DFT results

- amorphous In-Zn-O with In:Zn = 1:5, O atom (bonded to 4 Zn; 3.87 Å from the defect) at interstitial H (charge +1; as a hydroxyl; nearest metals Zn at 2.4 Å, Zn at 2.4 Å, Zn at 2.4 Å, Zn at 2.5 Å and Zn at 2.5 Å): r2SCAN (remark: not checked against measurements; a learned potential made the glass; without the cell's charged background, about 0.2 eV higher per unit of positive charge; with the core hole its sign may differ) initial-state oxygen 1s core-electron binding energy minus its mean value in the film without defects -0.09 eV, initial-state contribution to the O 1s binding energy shift, referenced to the same atom with no defect present 0.11 eV
- amorphous phase of In-Ga-Zn-O with 4:2:3 cation stoichiometry, O atom (bonded to 2 In and 1 Zn; 3.66 Å from the defect) at an O vacancy (charge +2; the missing O was bonded to 3 In and 1 Ga; nearest metals In at 2.0 Å, In at 2.4 Å, In at 2.7 Å, Ga at 2.9 Å and In at 3.2 Å): r2SCAN (remark: not checked against measurements; a learned potential made the glass; without the cell's charged background, about 0.2 eV higher per unit of positive charge; with the core hole its sign may differ) initial-state oxygen 1s core-electron binding energy minus its mean value in the film without defects -0.09 eV, initial-state contribution to the O 1s binding energy shift, referenced to the same atom with no defect present 0.33 eV